DFT results

Ag2GaBSe3S (space group P1, #1)
functional: r2SCAN meta-GGA
average Se nearest-neighbor distance: 2.085 angstrom

ZnC4H4Se4 (space group C2, #5)
functional: r2SCAN meta-GGA
average Se nearest-neighbor distance: 1.829 angstrom

K2Sn2Se5S (space group P1)
functional: r2SCAN meta-GGA
average Se nearest-neighbor distance: 2.492 angstrom

La2Al2SeS3 (space group Cm, #8)
functional: HSE06 hybrid DFT
average Se nearest-neighbor distance: 2.421 angstrom
average S nearest-neighbor distance: 2.376 angstrom

Ag2Hg2P2Se3S5 (space group P1, #1)
functional: r2SCAN meta-GGA
average Se nearest-neighbor distance: 2.235 angstrom

Cs2Ge2TeSeS4 (space group P1, #1)
functional: r2SCAN meta-GGA
average Se nearest-neighbor distance: 2.410 angstrom

La2H2Te2SeS (space group Pm, #6)
functional: GGA-PBEsol
average Se nearest-neighbor distance: 1.493 angstrom
average S nearest-neighbor distance: 2.860 angstrom

LaHTeSe (space group Pm)
functional: GGA-PBEsol
average Se nearest-neighbor distance: 2.249 angstrom